First-principles data

1. AlCuPo2 [I-42d]: HSE calculated Eg 0.65 eV
2. GeS3Cl [R32]: r²SCAN+D4 volume per atom 29.1 Å3/atom
3. tetragonal Ruddlesden-Popper Hf2Sr3O7 [I4/mmm]: r²SCAN volumetric mass density 6.89 g/cm³, energy relative to competing phases 26 meV/atom, atomization energy per atom 6.69 eV atom⁻¹
4. Lu3InTe5 [Pm]: r²SCAN+rVV10 magnetization M 0.00 μB/atom
5. AuLiNa [Pnma]: r²SCAN volume per atom 20.5 Å3/atom
6. Pb3O2Se [C2/m]: r²SCAN E_f -0.99 eV atom⁻¹
7. GaAs with dopant densities of 10^19 cm⁻³ for Be and 10^18.2 cm⁻³ for Te after growth at 600 °C with anion share 0.55: VASP (PBEsol) (remark: in holes, at the solubility limit) doping limit in cm⁻³ (log10) 20.54
8. ZnPtSc [Pnma]: r²SCAN volume per atom 17.2 Å3/atom
9. α-MgCl2: r²SCAN+rVV10 volumetric mass density 2.38 g/cm³, energy relative to competing phases -1445 meV/atom, atomization energy per atom 3.71 eV atom⁻¹ [experiment: density = 2320 kg/m³ (hexagonal, 298 K), cohesive energy = 1032.4 kJ/mol (enthalpy of atomisation at 298 K)]
10. Ga-doped Ge with a doping level of 10^19.75 cm⁻³ and a growth temperature of 700 °C: VASP (PBEsol with hybrid band edges) (remark: in holes, at the solubility limit) doping limit in cm⁻³ (log10) 20.49
11. Rb2PdTe2 [Immm], (010) surface: r²SCAN+rVV10 E_surf 0.47 J m⁻²
12. B2 TlY, (210) face: GGA-PBE E_surf 0.90 J m⁻²
13. Os3Ir/Os(0001) system under conditions of 150 °C and 100 Pa: our DFT code (PBE) (remark: counted from water less hydrogen) energy of adsorbed oxygen -0.11 eV
14. Rh3AsTe3 [Cm]: GGA-PBE calculated Eg 0.00 eV
15. WSiO5 [P321], (0001) surface: r²SCAN+rVV10 E_surf 0.82 J m⁻²
16. RhCeAs [Pnma]: r²SCAN+rVV10 volumetric mass density 8.87 g/cm³, energy relative to competing phases -37 meV/atom, atomization energy per atom 5.65 eV atom⁻¹